Compound	Symmetry	Case	Theory	Remark	Result
Ta(NH)I2* dissociation to TaNI2* + H* over ε-TaN(10-11) with N termination	-	-	rev-vdW-DF2	this method missed its lab check	Ea from the adsorbed reactant 1.02 eV
clean (0001) surface of ruthenium	-	H2O adsorbed on a full inhibitor layer of acetic acid (bound by AcOH → C2H3O2* + ½ H2; 7.6 per nm²), 1.57 nm² cell	rev-vdW-DF2//r²SCAN+rVV10	r2SCAN+rVV10 missed its lab check on layers' densities and losses; includes a rearrangement of the surface	non-dissociative adsorption energy (negative if bound) -0.45 eV
amorphous InGaZnO4 (a-InGaZnO4)	-	O atom (bonded to 1 In, 1 Ga and 1 Zn; 2.72 Å from the defect) at an O vacancy holding one H (charge -1; as H on metal; the missing O was bonded to 1 In, 2 Ga and 1 Zn; nearest metals Ga at 1.8 Å, Ga at 2.1 Å, In at 2.3 Å, Zn at 2.4 Å and In at 3.7 Å)	HSE06 on r²SCAN geometries	such values missed their lab check; a learned potential made the glass; metals trap two of the electrons, and in HSE06 such forms are almost never as stable as charge +1	¹⁷O quadrupolar coupling constant C_Q 3.95 MHz
p(2×1)-O/Mo(110) (0.5 ML, threefold hollow)	-	Si atom (in C3H9Si; bonded to 3 C, and to O of the surface) of the adsorbed product of the step SiMe3(NMe2) → SiMe3* + NMe2*, coverage 0.89 per nm²	PBEsol ΔSCF on r²SCAN+rVV10 geometries	its lab check passed, but had no case like this; the product may have lower forms	EB(Si 2p3/2) (EF = 0, calibrated to one experimental line) 100.97 eV
gas-phase reaction BCl2(NEt2) → BCl2(NHEt) + C2H4	-	-	ωB97M(2)//PBE0-D3(BJ)	not checked against measurements	ΔH‡_298K for a single step 347.6 kJ mol⁻¹
hydroxylated α-Al2O3(0001) slab carrying 15.3 bridging OH groups per square nanometer of surface	-	C atom (in C6H18N3Zr; bonded to 3 H and N; one of 6 alike) of the adsorbed product of the step O-H* + Zr(NMe2)4 → O-Zr(NMe2)3* + HNMe2, coverage 0.73 per nm²	r²SCAN on r²SCAN+rVV10 geometries	the product may have lower forms	ground-state Bader charge of C 0.37 e; Bader charge of C with the core hole (hole charge included) -0.76 e; gain in QTAIM electron population of the adsorbate due to the core hole (exaggerates the charge transfer) 0.14; range (max − min) of C 1s shifts over like atoms in the initial-state approximation 0.35 eV
single Ne atom on freestanding pristine 1L h-BN	-	at the transition state for passing through	r²SCAN+rVV10	bonds of the sheet break open	vertical distance from the central plane of the sheet 0.15 angstrom; net Bader charge of neon -0.06 e; shortest guest–sheet Ne–B distance 1.58 angstrom; guest-induced pore widening (mean lateral shift of the nearest atoms away from the guest) 0.52 angstrom; displacement of the most displaced sheet atom 1.87 angstrom; sheet deformation energy 8.99 eV
CH2CHCCH on the (211) surface of rhodium	-	-	detailed balance with unit sticking on RPBE//rev-vdW-DF2	the same calculation in rev-vdW-DF2 missed its lab check on binding energies	log10 of the thermal desorption rate constant k_des in s⁻¹ at 200 °C -6.6; log10 of the thermal desorption rate constant k_des in s⁻¹ at 300 °C -2.1; log10 of the thermal desorption rate constant k_des in s⁻¹ at 400 °C 1.1
Al(CH3)2ClI* → Al(CH3)2Cl* + I* on Al-terminated θ-CuAl2(001) with 8.2 Cl/nm² preadsorbed	-	1.46 nm² cell	RPBE//rev-vdW-DF2	the surface itself rearranges; the layer rearranges into a higher form than its reference, and a lower one may exist; only an estimate, as no saddle converged; the top lies below the separated reactants or products	Ea from the adsorbed reactant -0.14 eV; Ea,rev (from separately adsorbed products) 0.21 eV
non-crystalline In-Ga oxide of metal composition In:Ga = 2:1	-	O atom (bonded to 2 In and 2 Ga; 2.91 Å from the defect) at interstitial H (charge +1; as a hydroxyl; nearest metals Ga at 2.5 Å, Ga at 2.6 Å, Ga at 2.6 Å, In at 2.8 Å and In at 2.9 Å)	HSE06 on r²SCAN geometries	such values missed their lab check; a learned potential made the glass	¹⁷O quadrupolar coupling constant C_Q -2.41 MHz
alpha-quartz SiO2	P3221	C on O's site next to Mg on Si's site, charge -1, spin 1/2, about C1 symmetry, nucleus: C with 1 O at 1.40 Å, 1 Si at 1.79 Å and 1 Mg at 2.06 Å, part of the defect and with the most spin	r²SCAN on HSE06 geometries	in a test radical the isotropic part was over 25% off the all-electron value	isotropic ¹³C hyperfine coupling constant 151 MHz; dipolar ¹³C hyperfine coupling constant T (A∥ = a_iso + 2T) 70.6 MHz
diamond cubic Si	Fd-3m	vacancy of Si, charge -1, spin 1/2, about C2v symmetry, nucleus: Si with 3 Si at 2.35 to 2.40 Å, with the most spin, mean of 2 alike	hybrid DFT (HSE06)	not the lowest state that a search found; the ground state is unsure	site spin magnetisation (Voronoi-cell integration) 0.260 electrons; PAW-sphere s spin population of the atom 0.041 electrons; spin-up minus spin-down p occupation in the atom's PAW sphere 0.080 electrons